At the r2SCAN meta-GGA level, the yttrium silver tin selenide Y2Ag3SnSe6 (C2/m) shows a ΔHf of -1.02 eV atom⁻¹.

At the r²SCAN+U level, Mg2MnHfO6 (R3) shows a second-order elastic constant C11 of 340 GPa, a second-order elastic constant C12 of 128 GPa, a second-order elastic constant C13 of 121 GPa, a second-order elastic constant C33 of 309 GPa, a second-order elastic constant C44 of 120 GPa and a second-order elastic constant C14 of -1.9 GPa.

At the r2SCAN meta-GGA level, the Ag-Ga compound Ag8Ga (I4/mmm) (remark: metallic, and in good metals electrons carry most of the heat) shows a K/μ of 3.81, a longitudinal elastic wave velocity (vl) of 3.70 km s⁻¹, a transverse sound velocity of 1.63 km s⁻¹, an average sound velocity of 1.84 km s⁻¹, a Debye temperature TD of 213 K and a minimum lattice contribution to the thermal conductivity of 0.58 W/mK.

At the r²SCAN shifted to the HSE06 gap level, the cadmium oxide Cd3O2 (Cc) shows a calculated absorption onset energy minus bandgap of 0.28 eV, a direct optical absorption onset E_onset at 10 μm⁻¹ of 1.74 eV and a photovoltaic efficiency limit of a 0.5 μm film from direct optical transitions of 23.6 %.

At the r2SCAN meta-GGA level, VRh2Pd (P4/mmm) shows a highest spin moment in any atom-centred sphere of 0.88 μB.

According to r2SCAN meta-GGA, the Ir-Pd-Ga compound IrPd3Ga4 (R3) has a C_abs/V of a small sphere in water (400–700 nm) of 13 μm²/μm³ and a C_abs/V of a small sphere in water (700–1350 nm) of 6.0 μm²/μm³.

At the HSE06 hybrid DFT level, C18H13BrO2S (P2_1) shows a calculated band gap of 2.71 eV.

At the r2SCAN meta-GGA level, TiTaSbO6 (P-31c) shows an electron DOS effective mass of 2.4 m_e, a conduction band effective density of states Nc at 300 K of 9.1e+19 per cm³, a gap to the next-higher conduction band of 0.18 eV, a mh of 0.50 m_e, a density of states effective mass of holes of 0.48 m_e and a valence-band effective DOS at 300 K of 8.5e+18 per cm³.